amorphous 1:3:6 indium-gallium-zinc oxide, O atom (neighbours Ga at 1.90 Å (which has 4 O), Zn at 1.99 Å (4 O), Zn at 2.05 Å (5 O), Zn at 2.21 Å (4 O)), defect-free, quenched sample 3, 1 eV broadening, energy scale calibrated to ZnO's measured peak by LAK with a full core hole on r2SCAN geometries (remark: not checked against measurements; a learned potential made the glass) => peak cross-section of the O K-edge absorption (1st of 3 peaks) 1.36 Mb, peak cross-section of the O K-edge absorption (2nd of 3 peaks) 0.62 Mb, peak cross-section of the O K-edge absorption (3rd of 3 peaks) 0.52 Mb
amorphous In-Ga-Zn oxide (In:Ga:Zn = 4:1:1), O atom (neighbours In at 2.05 Å (which has 6 O), In at 2.11 Å (6 O), In at 2.15 Å (6 O)), defect-free, quenched sample 4, 1 eV broadening, energy scale calibrated to ZnO's measured peak by r2SCAN with a full core hole (remark: not checked against measurements; a learned potential made the glass) => peak cross-section of the O K-edge absorption (1st of 4 peaks) 0.76 Mb, peak cross-section of the O K-edge absorption (2nd of 4 peaks) 0.79 Mb, peak cross-section of the O K-edge absorption (3rd of 4 peaks) 0.71 Mb, peak cross-section of the O K-edge absorption (4th of 4 peaks) 0.40 Mb
amorphous InGaZnO4 of low density (5.24 g/cm³), O atom (neighbours In at 2.06 Å (which has 5 O), In at 2.06 Å (6 O), In at 2.14 Å (5 O), In at 2.64 Å (6 O)), defect-free, quenched sample 3, 1 eV broadening, energy scale calibrated to ZnO's measured peak by LAK with a full core hole on r2SCAN geometries (remark: not checked against measurements; a learned potential made the glass) => peak cross-section of the O K-edge absorption (1st of 3 peaks) 1.05 Mb, peak cross-section of the O K-edge absorption (2nd of 3 peaks) 0.69 Mb, peak cross-section of the O K-edge absorption (3rd of 3 peaks) 0.39 Mb
amorphous In-Ga-Zn oxide (In:Ga:Zn = 2:1:1), O atom (neighbours Ga at 1.91 Å (which has 5 O), In at 2.06 Å (5 O), In at 2.09 Å (5 O)), defect-free, quenched sample 1, 1 eV broadening, energy scale calibrated to ZnO's measured peak by r2SCAN with a full core hole (remark: not checked against measurements; a learned potential made the glass) => peak cross-section of the O K-edge absorption (1st of 4 peaks) 0.96 Mb, peak cross-section of the O K-edge absorption (2nd of 4 peaks) 0.74 Mb, peak cross-section of the O K-edge absorption (3rd of 4 peaks) 0.62 Mb, peak cross-section of the O K-edge absorption (4th of 4 peaks) 0.42 Mb
amorphous 3:1:1 indium-gallium-zinc oxide, O atom (neighbours Ga at 1.84 Å (which has 5 O), In at 2.08 Å (6 O), In at 2.14 Å (6 O)), defect-free, quenched sample 1, 1 eV broadening, energy scale calibrated to ZnO's measured peak by LAK with a full core hole on r2SCAN geometries (remark: not checked against measurements; a learned potential made the glass) => peak cross-section of the O K-edge absorption (1st of 2 peaks) 0.79 Mb, peak cross-section of the O K-edge absorption (2nd of 2 peaks) 0.93 Mb
amorphous 5:1:6 indium-gallium-zinc oxide, O atom (of a hydroxyl; neighbours Zn at 2.10 Å (which has 4 O), In at 2.25 Å (6 O), In at 2.32 Å (6 O); H at 0.973 Å; 0.97 Å from the defect) at interstitial H (charge +1; as a hydroxyl; nearest metals Zn at 2.3 Å, Zn at 2.5 Å, In at 2.5 Å, In at 2.7 Å and In at 2.9 Å), 1 eV broadening, energy scale calibrated to ZnO's measured peak by r2SCAN with half a core hole (remark: not checked against measurements; a learned potential made the glass) => peak cross-section of the O K-edge absorption (1st of 2 peaks) 1.15 Mb, peak cross-section of the O K-edge absorption (2nd of 2 peaks) 1.41 Mb
amorphous In-Ga-Zn oxide (In:Ga:Zn = 2:2:1), O atom (neighbours Ga at 1.83 Å (which has 4 O), Ga at 1.87 Å (4 O), In at 2.32 Å (6 O)), defect-free, quenched sample 1, 1 eV broadening, energy scale calibrated to ZnO's measured peak by r2SCAN with half a core hole (remark: not checked against measurements; a learned potential made the glass) => peak cross-section of the O K-edge absorption (1st of 3 peaks) 0.84 Mb, peak cross-section of the O K-edge absorption (2nd of 3 peaks) 1.23 Mb, peak cross-section of the O K-edge absorption (3rd of 3 peaks) 0.49 Mb
amorphous 1:1:4 indium-gallium-zinc oxide, O atom (neighbours Ga at 1.87 Å (which has 4 O), Zn at 2.01 Å (5 O), Zn at 2.02 Å (4 O), Zn at 2.09 Å (4 O)), defect-free, quenched sample 3, 1 eV broadening, energy scale calibrated to ZnO's measured peak by r2SCAN with half a core hole (remark: not checked against measurements; a learned potential made the glass) => peak cross-section of the O K-edge absorption (1st of 3 peaks) 1.17 Mb, peak cross-section of the O K-edge absorption (2nd of 3 peaks) 0.96 Mb, peak cross-section of the O K-edge absorption (3rd of 3 peaks) 0.65 Mb
am-Ga<sub>2</sub>O<sub>3</sub>, O atom (neighbours Ga at 1.83 Å (which has 4 O), Ga at 1.99 Å (5 O), Ga at 2.09 Å (5 O), Ga at 2.09 Å (5 O)), defect-free, quenched sample 3, 1 eV broadening, energy scale calibrated to ZnO's measured peak by r2SCAN with half a core hole (remark: not checked against measurements; a learned potential made the glass) => peak cross-section of the O K-edge absorption (1st of 2 peaks) 1.24 Mb, peak cross-section of the O K-edge absorption (2nd of 2 peaks) 1.08 Mb
amorphous InZnO_x (In/Zn = 1/1), O atom (neighbours Zn at 2.01 Å (which has 4 O), In at 2.07 Å (4 O), In at 2.20 Å (6 O); 2.69 Å from the defect) at an O vacancy (charge +2; the missing O was bonded to 2 In and 2 Zn; nearest metals Zn at 2.1 Å, In at 2.3 Å, In at 2.5 Å, Zn at 3.0 Å and Zn at 3.1 Å), 1 eV broadening, energy scale calibrated to ZnO's measured peak by LAK with a full core hole on r2SCAN geometries (remark: not checked against measurements; a learned potential made the glass) => peak cross-section of the O K-edge absorption (1st of 3 peaks) 0.89 Mb, peak cross-section of the O K-edge absorption (2nd of 3 peaks) 0.75 Mb, peak cross-section of the O K-edge absorption (3rd of 3 peaks) 0.36 Mb
amorphous 2:1:2 indium-gallium-zinc oxide, O atom (neighbours In at 2.03 Å (which has 4 O), In at 2.12 Å (5 O), In at 2.25 Å (5 O), In at 2.30 Å (6 O); 1.85 Å from the defect) at an O vacancy (charge +2; the missing O was bonded to 2 In and 1 Zn; nearest metals In at 2.3 Å, In at 2.4 Å, Zn at 2.8 Å, In at 2.8 Å and In at 3.1 Å), 1 eV broadening, energy scale calibrated to ZnO's measured peak by LAK with a full core hole on r2SCAN geometries (remark: not checked against measurements; a learned potential made the glass) => peak cross-section of the O K-edge absorption (1st of 3 peaks) 1.30 Mb, peak cross-section of the O K-edge absorption (2nd of 3 peaks) 0.50 Mb, peak cross-section of the O K-edge absorption (3rd of 3 peaks) 0.56 Mb
amorphous 10:1:1 indium-gallium-zinc oxide, O atom (neighbours Ga at 1.89 Å (which has 5 O), In at 2.16 Å (6 O), In at 2.26 Å (6 O), In at 2.33 Å (6 O)), defect-free, quenched sample 3, 1 eV broadening, energy scale calibrated to ZnO's measured peak by r2SCAN with half a core hole (remark: not checked against measurements; a learned potential made the glass) => peak cross-section of the O K-edge absorption (1st of 4 peaks) 0.92 Mb, peak cross-section of the O K-edge absorption (2nd of 4 peaks) 1.01 Mb, peak cross-section of the O K-edge absorption (3rd of 4 peaks) 0.74 Mb, peak cross-section of the O K-edge absorption (4th of 4 peaks) 0.48 Mb
amorphous 1:3:2 indium-gallium-zinc oxide, O atom (neighbours Ga at 1.90 Å (which has 5 O), In at 2.09 Å (5 O), In at 2.22 Å (6 O)), defect-free, quenched sample 2, 1 eV broadening, energy scale calibrated to ZnO's measured peak by r2SCAN with half a core hole (remark: not checked against measurements; a learned potential made the glass) => peak cross-section of the O K-edge absorption (1st of 3 peaks) 1.11 Mb, peak cross-section of the O K-edge absorption (2nd of 3 peaks) 0.64 Mb, peak cross-section of the O K-edge absorption (3rd of 3 peaks) 0.55 Mb
amorphous In-Ga oxide (In:Ga = 1:1), O atom (neighbours Ga at 1.81 Å (which has 4 O), Ga at 1.89 Å (5 O), In at 2.16 Å (6 O)), defect-free, quenched sample 3, 1 eV broadening, energy scale calibrated to ZnO's measured peak by LAK with a full core hole on r2SCAN geometries (remark: not checked against measurements; a learned potential made the glass) => peak cross-section of the O K-edge absorption (1st of 2 peaks) 1.24 Mb, peak cross-section of the O K-edge absorption (2nd of 2 peaks) 0.78 Mb
amorphous 3:1:2 indium-gallium-zinc oxide, O atom (of a hydroxyl; neighbours Zn at 1.99 Å (which has 5 O), In at 2.21 Å (6 O), In at 2.45 Å (6 O); H at 0.967 Å; 0.97 Å from the defect) at interstitial H (charge +1; as a hydroxyl; nearest metals Zn at 2.5 Å, Ga at 2.5 Å, In at 2.6 Å, In at 2.8 Å and In at 2.9 Å), 1 eV broadening, energy scale calibrated to ZnO's measured peak by LAK with a full core hole on r2SCAN geometries (remark: not checked against measurements; a learned potential made the glass) => peak cross-section of the O K-edge absorption (1st of 2 peaks) 1.66 Mb, peak cross-section of the O K-edge absorption (2nd of 2 peaks) 0.78 Mb
amorphous In2O3, O atom (neighbours In at 2.11 Å (which has 5 O), In at 2.22 Å (6 O), In at 2.23 Å (6 O), In at 2.26 Å (6 O)), defect-free, quenched sample 1, 1 eV broadening, energy scale calibrated to ZnO's measured peak by LAK with a full core hole on r2SCAN geometries (remark: not checked against measurements; a learned potential made the glass) => peak cross-section of the O K-edge absorption (1st of 3 peaks) 1.08 Mb, peak cross-section of the O K-edge absorption (2nd of 3 peaks) 0.61 Mb, peak cross-section of the O K-edge absorption (3rd of 3 peaks) 0.72 Mb